amorphous SiO2 with 4.1 OH/nm², Mo(C6H6)2 adsorbed on a full inhibitor layer of acetic acid (bound by AcOH + OH* → C2H3O2* + H2O; 3.4 per nm²), less one molecule per cell,, 1.45 nm² supercell, gas pressure 10 Pa / transition-state theory on optB88-vdW//r2SCAN+rVV10 (remark: not checked against measurements; a structure isn't fully relaxed; one patch of a glass that a learned potential made; the slab has a lower form; with estimated vibrations) / log10 of the equilibrium fractional coverage by the intact molecule at 250 °C, ignoring reactions -5.8